Simulation summary

## Cu diffusion along the Σ11 (113)[1-10] symmetric tilt grain boundary in fcc Ir
RPBE results
remark: the same calculation in r2SCAN missed its lab check
solute segregation energy from the preferred site in bulk iridium (negative for binding): -0.21 eV